- the gas-phase dissociation SiCpH⁺ → SiH + Cp⁺: ωB97M-V//ωB97X-D3(BJ) (remark: not checked against measurements) dissociation energy at 0 K 4.03 eV
- gas-phase dissociation Se(OH)(OiPr)⁺ → Se(OiPr) + OH⁺: ωB97M-V//ωB97X-D3(BJ) (remark: not checked against measurements; the ion is at best metastable) dissociation energy at 0 K 7.59 eV
- gas-phase dissociation La(iPrCp)⁻ → La + iPrCp⁻: ωB97M-V//ωB97X-D3(BJ) (remark: not checked against measurements; an atom's spin-orbit lowering may be too small) dissociation energy at 0 K 2.87 eV
- gas-phase dissociation InMe(NEt2)⁺ → InMe⁺ + NEt2: ωB97M-V//ωB97X-D3(BJ) (remark: not checked against measurements) dissociation energy at 0 K 2.76 eV
- the gas-phase dissociation AsH(SiH3)⁺ (rearranged) → AsH⁺ + SiH3: ωB97M-V//ωB97X-D3(BJ) (remark: not checked against measurements) dissociation energy at 0 K 4.02 eV
- the gas-phase dissociation RuF6⁺ → RuF5 + F⁺: ωB97M-V//ωB97X-D3(BJ) (remark: not checked against measurements; a ground state's spin is unsure; the ion may have a lower form) dissociation energy at 0 K 5.23 eV
- gas-phase dissociation InH3(PMe3)⁻ (in loosely held pieces) → InH2(PMe3)⁻ + H: ωB97M-V//ωB97X-D3(BJ) (remark: not checked against measurements; the ion is at best metastable; a dipole-bound anion wouldn't show in this basis) dissociation energy at 0 K 2.15 eV
- bond cleavage in isolated ICl⁻ to give I + Cl⁻: ωB97M-V//ωB97X-D3(BJ) (remark: not checked against measurements) dissociation energy at 0 K 0.94 eV